{"formula": "Tl3MgOF5", "sg": "I4mm, tetragonal", "xc": "r²SCAN", "average volume per atom [Å3/atom]": 15.8}
{"formula": "Fe3Sb", "sg": "P63/mmc", "xc": "r²SCAN", "average volume per atom [Å3/atom]": 14.4}
{"formula": "Pd2PtS6", "sg": "P-1, triclinic", "xc": "HSE06+D3", "average volume per atom [Å3/atom]": 18.2}
{"formula": "Na(NH3)BH4", "sg": "Cc, monoclinic", "xc": "r²SCAN", "average volume per atom [Å3/atom]": 9.7}
{"formula": "TlCu(CN)2", "sg": "P4/mmm, tetragonal", "xc": "r²SCAN", "average volume per atom [Å3/atom]": 20.0}
{"formula": "LuOs2Si2", "sg": "I4/mmm", "xc": "GGA-PBEsol", "average volume per atom [Å3/atom]": 16.1}
{"formula": "ThCoIrSi2", "sg": "P4/nmm, tetragonal", "case": "spin polarization neglected", "xc": "r²SCAN", "average volume per atom [Å3/atom]": 16.5}
{"formula": "TiV5B2", "sg": "Pmmn", "xc": "GGA-PBE", "average volume per atom [Å3/atom]": 11.7}